Al4P3Sb in P-43m; GGA-PBEsol; energy of mixing from AlP and AlSb in the F-43m structure: 59.38 meV/atom